First-principles data

Cd9Al2Zn13O24 [P31m] (middle pair) was studied in DFT-LDA (remark: doubtful: it includes the strain energy of another functional's geometry), where its pair interaction energy E$_{int}$ (negative values indicate attraction) equals 1.025 eV. A neutral Mo vacancy (next to 12 Fe and 4 Mo) in Mo3RuFe8 [P3m1] (36-atom cell, from the pure elements) was studied in mBEEF (remark: doubtful: it includes the strain energy of another functional's geometry), where its E$_{form}$ equals 2.64 eV. The (100) surface of CdZnS2 [Pmn21] (7.9 Å film) was studied in r2SCAN meta-GGA, where its E$_{surf}$ equals 0.41 J/m². a (110)-oriented GaCa$_{5}$ surface [P4/mmm, #123] (5.3 Å thick layer) was studied in GGA-PBEsol, where its work function Φ equals 2.84 eV. Within PBE0-1/3, a Bi$_\text{Se}$ center in Cd$_{2}$MgSSe$_{2}$ [Imm2, #44] (1 out of 10) is found to have a computed largest energy gap near the Fermi level of 2.026 eV, a computed highest occupied to lowest unoccupied eigenvalue gap of 2.026 eV, a total spin magnetic moment of the cell of 1 Bohr magnetons and a largest local magnetic moment (spin contribution) of 0.306 Bohr magnetons. Within r2SCAN meta-GGA, Ni$_{4}$Pd$_{4}$Rh [I4/mmm, #139] is found to have a minimum optical phonon frequency ω$_{min}$ at the Γ point (imaginary modes negative) of 94.69 cm⁻¹. Within optB88-vdW, a (010)-oriented AgBaSbSe$_{3}$ surface [P2$_{1}$/m, #11] (6.3 Å thick layer) is found to have a CBM depth below vacuum of 3.67 eV. Within PET-OMAD-S (machine-learned potential), a (100)-oriented CdSbP surface [C2, #5] (4.4 Å thick layer) is found to have an E$_{surf}$ of 0.44 J/m². a (001)-oriented NiSrGe$_{2}$ surface [Cmcm, #63] (6.3 Å thick layer) was studied in DFT-LDA (remark: doubtful: it includes the strain energy of another functional's geometry), where its E$_{surf}$ equals 1.29 J/m². The (010) surface of AgTl2CrCl6 [C2/m] (6.9 Å film) was studied in r2SCAN meta-GGA, where its IP equals 6.86 eV. Within r2SCAN meta-GGA, a (100)-oriented AuRh$_{2}$Hf$_{2}$ surface [P4/mbm, #127] (11.0 Å thick layer) is found to have a work function Φ of 3.77 eV. Within r2SCAN meta-GGA, Al5AsTeSe3 [Imm2] is found to have a computed bandgap of 0.00 eV. Within PET-OMat-S+D3(BJ) (machine-learned potential), a Cu$_\text{Cd}$ center in ordered Mg$_{0.5}$Cd$_{0.25}$Zn$_{0.25}$S [I-42m, #121] (1 out of 4) is found to have a substitutional energy of 1.48 eV. A neutral Mo$_\text{Ta}$ center (next to 2 Mo and 6 W) in Mo$_{2}$W$_{3}$Ta$_{3}$ [P-1, #2] (32-atom cell, μ$_{i}$ = μ$_{i}$(pure element)) was studied in PET-MAD-S 1.6 (machine-learned potential), where its E$_{form}$ equals 0.19 eV. Within HSE06 hybrid DFT, a W$_\text{Cu}$ center in wurtz-stannite Cu$_{2}$MgSiS$_{4}$ (1 out of 8) is found to have a substitutional energy of 5.21 eV. Within r²SCAN+SOC, Rh substituting for Mo in γ-MoC [P-6m2] (1 in 18) is found to have a mean density of states in a window of roughly ±0.4 eV centred on E$_{F}$ of 0.232 states/eV per atom. a (010)-oriented ordered Ga$_{0.25}$Al$_{0.75}$P$_{0.5}$Sb$_{0.5}$ surface [Cm, #8] (4.1 Å thick layer) was studied in r2SCAN meta-GGA, where its E$_{surf}$ equals 0.57 J/m². Si substituting for B in LiBC4N4 [P-43m] (1 in 4) was studied in r2SCAN meta-GGA, where its lattice parameter along the a axis equals 5.558 Å, its doped-site bond distance d$_{avg}$, averaged over the 4 nearest neighbours equals 1.821 Å and its volume change per atom equals 3.752 %. Within HSE06 hybrid DFT, a neutral Se vacancy (site 5 of 5) in Hg3Zn5S3Se5 [P3m1] (48-atom cell) is found to have an average nearest-neighbor outward relaxation at the defect site of -0.287 Å and a largest displacement magnitude among host-lattice atoms of 0.624 Å. Within GGA-PBEsol, a Ti$_\text{V}$ center in VTaO$_{5}$ [P4/nmm, #129] (1 out of 4) is found to have a total spin magnetic moment of the cell of 0.925 Bohr magnetons and a largest local magnetic moment (spin contribution) of 0.078 Bohr magnetons. LaLi$_{4}$Sb$_{3}$O$_{8}$ [I4mm, #107] was studied in r2SCAN meta-GGA, where its conduction-band effective mass equals 0.23 m_0. Within HISS, a sheet of Pt3NiO8 [R-3m] (2 layers) is found to have a CBM depth below vacuum of 6.64 eV. Within r2SCAN meta-GGA, a neutral Pd-on-Mg antisite in Mg2Pd3As2 [C2/m] (28-atom cell, from the pure elements) is found to have an E$_{form}$ of 0.91 eV. La$_{2}$OSe$_{2}$ [Cmcm, #63] was studied in SevenNet-l3i5+D3(BJ) (machine-learned potential), where its Hill-averaged shear modulus G$_{H}$ equals 29.60 GPa, its VRH Young's modulus equals 78.22 GPa, its ω$_{max}$(Γ) of the simulation cell equals 326.1 cm⁻¹, its isotropic Poisson ratio (VRH) equals 0.321, its longitudinal sound speed in the polycrystalline material equals 4.250 km s⁻¹ and its polycrystalline transverse sound velocity equals 2.181 km s⁻¹.